DFT results

Compound & Symmetry & System & Theory & Remark & Result \\
\hline
amorphous InGaZnO$_4$ generated with a cooling rate of 270 K/ps & - & O atom (neighbours Ga at 1.82 Å (which has 3 O), Zn at 1.95 Å (4 O), In at 2.18 Å (6 O); 2.9 Å from the defect) at interstitial H (charge -1; as H on metal; nearest metals Ga at 1.6 Å, Ga at 2.3 Å, In at 2.5 Å, Ga at 3.0 Å and Ga at 3.2 Å) & LAK ΔSCF on r2SCAN geometries & not checked against measurements; a learned potential made the glass; usually not the lowest form at this charge; without the cell's charged background, about 0.2 eV higher per unit of positive charge & ΔBE(O 1s) relative to the O mean in the defect-free film -0.20 eV \\
bare ($\bar{1}$11) surface of monoclinic ZrO$_2$ & - & O atom (bonded to H and C, and to Zr of the surface; donating an H bond to O) of intact adsorbed iPrOH, coverage 0.75 per nm² & r2SCAN ΔSCF on r2SCAN+rVV10 geometries & not checked against measurements & core-level O 1s binding-energy shift (relative to O bonded to H and C in gaseous iPrOH) -0.94 eV; initial-state part of the O 1s shift (relative to O bonded to H and C in gaseous iPrOH) 1.23 eV; final-state (screening) part of the O 1s shift (relative to O bonded to H and C in gaseous iPrOH) -2.17 eV \\
wurtzite zinc oxide & P6$_3$mc, hexagonal & (F$_{O}$–Mg$_{Zn}$) defect complex, charge +1, atom: O with 1 Mg at 1.94 Å and 3 Zn at 1.97 to 1.98 Å, 1.9 Å from the defect & HSE06 ΔSCF on r2SCAN geometries & such values missed their lab check & O 1s binding energy shift with respect to the pristine bulk 0.39 eV \\
am-SiO$_2$ with a surface OH concentration of 4.1 per nm² & - & O atom (in Cl2HOSi; bonded to H and Si; donating an H bond to O) of the adsorbed product of the step O-SiCl3* + H2O → O-SiCl2(OH)* + HCl (earlier: SiCl4 binds at O-H and loses Cl as HCl), coverage 0.69 per nm² & HSE06 ΔSCF on r2SCAN+rVV10 geometries & not checked against measurements; one small patch, and a learned potential made the glass; the surface is metastable, as it has a lower form; the product may have lower forms & shift in O 1s core ionisation energy relative to oxygen attached to 2 H in H$_2$O gas -1.60 eV \\
HfO$_2$-on-SiO$_2$ dielectric stack on the (001) surface of silicon & - & O atom (bonded to 1 Si at 1.66 Å and 1 Hf at 1.99 Å with an angle of 130°; 2.7 Å from the defect's centre; 2.6 Å into the amorphous SiO2 from the SiO2/HfO2 interface nearest the channel's lower face) at an O vacancy (charge 0; 2.2 Å into the amorphous SiO2 from the Si/SiO2 interface at the channel's lower face) in a stack & HSE06 ΔSCF & atoms' shifts narrowly missed their lab check; one small model of the interface & O 1s binding energy shift with respect to the average peak position within the amorphous SiO$_2$ on top of the channel without the defect -1.61 eV \\
(0001) GaN capped with HfO$_2$ & - & O atom (bonded to 2 Hf at 1.95 to 2.05 Å with an angle of 103°; 1.8 Å into the amorphous HfO2 from the interface at the N face (000-1) of GaN) in a stack & PBEsol ΔSCF on HSE06 geometries & atoms' shifts narrowly missed their lab check; one small model of the interface & E$_B$ − ⟨E$_B$⟩ for O 1s (average taken inside the amorphous HfO$_2$) -0.71 eV; O 1s binding-energy shift in the initial-state approximation, referenced to the mean line inside the amorphous HfO$_2$ layer -0.46 eV; core-hole screening contribution to the O 1s shift with respect to the average line in the interior of the amorphous HfO$_2$ -0.25 eV \\